{"compound": "A15 niobium stannide", "system": "(001)-plane biaxial strain: +3%, cell clamped out of plane", "method": "LDA (VWN)", "average DOS within approximately ±0.2 eV of the Fermi level [states/eV per atom]": 1.390}
{"compound": "MgTiAg4", "space_group": "Cmmm", "system": "+1.5% uniaxial strain along [100], other dimensions held", "method": "vdW-DF-cx", "average DOS within approximately ±0.2 eV of the Fermi level [states/eV per atom]": 0.505}
{"compound": "A15 V3Pt", "space_group": "Pm-3n", "system": "-1% biaxial strain in the (001) plane", "method": "PBEsol", "average DOS within approximately ±0.2 eV of the Fermi level [states/eV per atom]": 1.392, "E_strained − E_unstrained [meV atom⁻¹]": 4.195, "mean in-plane stress (negative in compression) [GPa]": -5.011}
{"compound": "RhZr2", "space_group": "I4/mmm", "method": "r2SCAN", "average DOS within approximately ±0.2 eV of the Fermi level [states/eV per atom]": 0.738, "average vF [10⁵ m/s]": 3.637}
{"compound": "Co2Sb2Y", "space_group": "I4/mmm", "method": "LDA", "average DOS within approximately ±0.2 eV of the Fermi level [states/eV per atom]": 0.675, "spin polarization near the Fermi level [%]": -29.48, "GH [GPa]": 41.26, "aggregate Young's modulus Y (VRH) [GPa]": 111.3, "C11 [GPa]": 165.5, "C12 [GPa]": 90.93}
{"compound": "C3MoNb4Ta", "space_group": "Cm", "method": "HSE06", "average DOS within approximately ±0.2 eV of the Fermi level [states/eV per atom]": 0.303}
{"compound": "Co5FePd", "space_group": "R3m", "method": "PBEsol", "average DOS within approximately ±0.2 eV of the Fermi level [states/eV per atom]": 1.070, "spin polarization near the Fermi level [%]": -65.21, "maximum local spin moment [Bohr magnetons]": 2.445}
{"compound": "NiAs-type niobium(II) sulfide", "system": "pressurized to 5 GPa", "method": "HSE12s", "average DOS within approximately ±0.2 eV of the Fermi level [states/eV per atom]": 0.524, "average vF [10⁵ m/s]": 6.799}
{"compound": "MoCo2Ni", "space_group": "P4/mmm", "method": "r2SCAN", "remark": "doubtful: the average over energy may be far from the value at the Fermi level itself, and can even change the other way", "average DOS within approximately ±0.2 eV of the Fermi level [states/eV per atom]": 0.798}
{"compound": "Mo5PdTaTi", "space_group": "Immm", "method": "r2SCAN", "average DOS within approximately ±0.2 eV of the Fermi level [states/eV per atom]": 0.965}
{"compound": "RuPtAl2", "space_group": "P4/mmm", "method": "vdW-DF", "average DOS within approximately ±0.2 eV of the Fermi level [states/eV per atom]": 0.204, "average vF [10⁵ m/s]": 6.768}
{"compound": "CoV", "space_group": "Pm-3m", "method": "PBEsol", "average DOS within approximately ±0.2 eV of the Fermi level [states/eV per atom]": 1.083, "average vF [10⁵ m/s]": 2.575, "spin polarization near the Fermi level [%]": 67.52, "maximum local spin moment [Bohr magnetons]": 1.177, "MAE per atom (> 0 for easy axis) [meV atom⁻¹]": 0.000, "E_MCA/V (easy axis positive) [MJ/m³]": 0.000}
{"compound": "BaNiPb3", "space_group": "I4mm", "system": "constrained to the BaPdPb3 lattice", "method": "r2SCAN", "average DOS within approximately ±0.2 eV of the Fermi level [states/eV per atom]": 0.394, "GH [GPa]": 19.12, "aggregate Young's modulus Y (VRH) [GPa]": 48.99, "C11 [GPa]": 62.23, "C12 [GPa]": 29.93, "C13 [GPa]": 22.28}
{"compound": "CaNi2Ga", "space_group": "P63/mmc", "method": "PBEsol", "average DOS within approximately ±0.2 eV of the Fermi level [states/eV per atom]": 0.619, "GH [GPa]": 34.64, "aggregate Young's modulus Y (VRH) [GPa]": 89.58, "C11 [GPa]": 182.2, "C12 [GPa]": 80.01, "C13 [GPa]": 22.07}
{"compound": "ordered In0.5Ga0.5As", "space_group": "R-3m", "method": "BLYP", "average DOS within approximately ±0.2 eV of the Fermi level [states/eV per atom]": 0.565, "average vF [10⁵ m/s]": 7.654}
{"compound": "AlCaPt2Sn", "space_group": "P4/nmm", "method": "AM05", "average DOS within approximately ±0.2 eV of the Fermi level [states/eV per atom]": 0.545}
{"compound": "BInN2", "space_group": "P-3m1", "method": "HISS", "average DOS within approximately ±0.2 eV of the Fermi level [states/eV per atom]": 0.168}
{"compound": "CoGeLa2Si", "space_group": "Cm", "system": "[100] axis strained uniaxially by -1.6%", "method": "PBEsol", "average DOS within approximately ±0.2 eV of the Fermi level [states/eV per atom]": 0.813, "E_strained − E_unstrained [meV atom⁻¹]": 1.361, "applied uniaxial stress (σ > 0 for tension) [GPa]": -1.261}
{"compound": "Hf2TaW6", "space_group": "C2/m", "method": "WC", "average DOS within approximately ±0.2 eV of the Fermi level [states/eV per atom]": 0.743}
{"compound": "AsBa2N4V", "space_group": "P4mm", "system": "constrained to the Ba2SbVN4 lattice", "method": "WC", "average DOS within approximately ±0.2 eV of the Fermi level [states/eV per atom]": 0.179}
{"compound": "CuGePSe", "space_group": "R3m", "method": "HSE06", "average DOS within approximately ±0.2 eV of the Fermi level [states/eV per atom]": 0.031}
{"compound": "OP3Zr4", "space_group": "Cmmm", "method": "HSE06", "average DOS within approximately ±0.2 eV of the Fermi level [states/eV per atom]": 0.434}
{"compound": "BPbZr2", "space_group": "R-3m", "method": "HISS", "average DOS within approximately ±0.2 eV of the Fermi level [states/eV per atom]": 0.224, "average vF [10⁵ m/s]": 7.371}
{"compound": "Ag3AuBa2Pb4", "space_group": "P-4m2", "method": "revTPSS", "average DOS within approximately ±0.2 eV of the Fermi level [states/eV per atom]": 0.536}
{"compound": "La4PtSe3", "space_group": "Cmmm", "system": "[010] axis strained uniaxially by +1%", "method": "v2-sregTM", "average DOS within approximately ±0.2 eV of the Fermi level [states/eV per atom]": 0.664}
{"compound": "AgPtCuAl5", "space_group": "P4mm", "method": "OFR2", "average DOS within approximately ±0.2 eV of the Fermi level [states/eV per atom]": 0.295}
{"compound": "AsFe2Te", "space_group": "P63/mmc", "method": "rev-vdW-DF2", "average DOS within approximately ±0.2 eV of the Fermi level [states/eV per atom]": 1.078, "spin polarization near the Fermi level [%]": -12.80, "maximum local spin moment [Bohr magnetons]": 0.895}
{"compound": "CuZn7", "space_group": "Fmmm", "system": "under biaxial strain of -1.5% in the (010) plane", "method": "PBEsol", "remark": "doubtful: the k-mesh, or the interpolation on it, may be too coarse", "average DOS within approximately ±0.2 eV of the Fermi level [states/eV per atom]": 0.301}
{"compound": "AgAlCuMn", "space_group": "F-43m", "system": "(001)-plane biaxial strain: +2%, cell clamped out of plane", "method": "LDA", "average DOS within approximately ±0.2 eV of the Fermi level [states/eV per atom]": 0.357, "average vF [10⁵ m/s]": 7.425, "spin polarization near the Fermi level [%]": -7.70, "maximum local spin moment [Bohr magnetons]": 3.399, "MAE per atom (> 0 for easy axis) [meV atom⁻¹]": 0.003, "E_MCA/V (easy axis positive) [MJ/m³]": 0.031}
{"compound": "GeNbRu", "space_group": "P-6m2", "method": "WC", "average DOS within approximately ±0.2 eV of the Fermi level [states/eV per atom]": 0.510, "average vF [10⁵ m/s]": 5.573, "GH [GPa]": 90.18, "aggregate Young's modulus Y (VRH) [GPa]": 238.5, "C11 [GPa]": 401.2, "C12 [GPa]": 223.2}
{"compound": "Ta5V2", "space_group": "R-3m", "method": "LDA", "average DOS within approximately ±0.2 eV of the Fermi level [states/eV per atom]": 1.491}
{"compound": "ordered Fe3Sn0.5Ge0.5", "space_group": "P4/mmm", "method": "PBEsol", "average DOS within approximately ±0.2 eV of the Fermi level [states/eV per atom]": 0.841, "spin polarization near the Fermi level [%]": -65.71, "maximum local spin moment [Bohr magnetons]": 2.219}